With optB88-vdW, we obtain for Ti5Se4 [I4/m] a density of states within about 0.4 eV of the Fermi level of 0.804 states/eV per atom.

Calculations on a Sb-on-W substitution in trigonal MoSe2Te2W [P-3m1, trigonal] (1-in-6 replacement) with r2SCAN+rVV10 yield a substitution energy of 3.25 eV.

Calculations on the (11-20) face of trigonal Rh3SbZn2 [P-3m1, trigonal] (6.5 Å thin film) with WC (remark: doubtful: it includes the strain energy of another functional's geometry) yield a surface energy of 1.61 J/m2.

With EV93, we obtain for the (010) face of monoclinic NbO4Y [P2/c, monoclinic] (10.8 Å thin film) an ionization energy of 6.55 eV.

Calculations on a Mn-on-vanadium substitution (6-fold site) in hexagonal NbV2 [P63/mmc, hexagonal] (1-in-24 replacement) with DFT (r2SCAN) yield a lattice constant a of 5.096 Å, a lattice constant c of 8.000 Å, a mean distance from the doped site to its 6 nearest neighbours of 2.443 Å and a change in volume per atom of -0.494 %.

Calculations on the (100) face of tetragonal CaPd2Zn2 [I4/mmm, tetragonal] (4.1 Å thin film) with r2SCAN+D3(BJ)-ATM yield a density of states within about 0.2 eV of the Fermi level of 0.380 states/eV per atom.

With DFT-LDA, we obtain for an Al-on-Ge substitution (3-fold site) in rhombohedral Ge2N4Zr [R3m, rhombohedral] (1-in-8 replacement) (remark: doubtful: the moment doesn't fit the electron count, so bands are partly filled on this k-mesh) a net spin moment of the cell of 0.632 μB and a largest spin moment on one atom of 0.050 μB.

Calculations on triclinic Al2Ba2Ga2S3Se5 [P1, triclinic] with DFT (r2SCAN) yield an energy of formation of -1.46 eV/atom.

Calculations on the (100) face of tetragonal La5SSe4 [I4/mmm, tetragonal] (8.5 Å thin film) with r2SCAN+SOC yield a surface energy of 0.98 J/m2.

With DFT (r2SCAN), we obtain for Sc3Pd2In4 [P-6] a lattice constant a of 7.718 Å and a lattice constant c of 3.561 Å.

With DFT (PBEsol), we obtain for orthorhombic GeNiPt5Si2 [Amm2, orthorhombic] an energy of formation of -0.53 eV/atom.

With HISS, we obtain for the (11-20) face of rhombohedral CSi8Sn [R3m, rhombohedral] (3.8 Å thin film) (remark: doubtful: it includes the strain energy of another functional's geometry) a surface energy of 0.77 J/m2.

Calculations on the (100) face of tetragonal Ir4NiRh4 [I4/mmm, tetragonal] (8.0 Å thin film) with DFT (PBEsol) yield a work function of 4.83 eV.

With hybrid DFT (HSE06), we obtain for a neutral Ge-on-Si antisite (next to 2 Ge and 2 Si) in SnGeSi6 [Amm2] (64-atom cell, from the pure elements) (remark: doubtful: it includes the strain energy of another functional's geometry) a defect formation energy of -0.09 eV.

With rVV10, we obtain for a sheet of SnZnSe2 [P63mc] (3 layers) a cleavage energy of 0.39 J/m2.

With DFT (PBEsol), we obtain for rhombohedral AsO12Sb3Sc4 [R3m, rhombohedral] a bulk modulus of 87 GPa.

Calculations on orthorhombic Al3As2InP2 [Amm2, orthorhombic] with hybrid DFT (HSE06) yield a lattice constant a of 4.006 Å, a lattice constant b of 8.041 Å, a lattice constant c of 11.36 Å, a density of 3.700 g/cm³, a mean distance to the nearest neighbour of 2.428 Å and a mean distance from In to its 4 nearest neighbours of 2.549 Å.

With rev-vdW-DF2, we obtain for orthorhombic MgNb2S4 [Pnnm, orthorhombic] a theoretical widest gap near the Fermi level of 0.500 eV and a theoretical gap between filled and empty levels of 0.500 eV.

With DFT (r2SCAN), we obtain for trigonal CrMo5N8W2 [P3m1, trigonal] a lattice constant a of 2.824 Å and a lattice constant c of 22.66 Å.

With SevenNet-0 (machine-learned potential), we obtain for tetragonal BrCl5Rb2Ru [I4mm, tetragonal] an energy of formation of -1.29 eV/atom.

Calculations on neutral Nb on the Al site (next to 6 Al and 8 Ru) in monoclinic Al5Nb2Ru7 [P2/m, monoclinic] (28-atom simulation cell, with respect to the elemental phases) with DFT (r2SCAN) yield a defect formation energy of 0.16 eV.

With hybrid DFT (HSE06), we obtain for the (101) face of tetragonal Ca2LaMg3 [P4/mmm, tetragonal] (11.1 Å thin film) a density of states within about 0.2 eV of the Fermi level of 0.855 states/eV per atom.

Calculations on a B-on-C substitution (site 4 of 4) in trigonal C4NbTa7 [P3m1, trigonal] (8.33% B-doped) with hybrid DFT (HSE06) yield a theoretical gap between filled and empty levels of 0.000 eV.

Calculations on an Au-on-Pt substitution in tetragonal CuGaPt2 [P4/mmm, tetragonal] (25% Au-doped) with hybrid DFT (HSE06) yield a density of states within about 0.4 eV of the Fermi level of 0.189 states/eV per atom.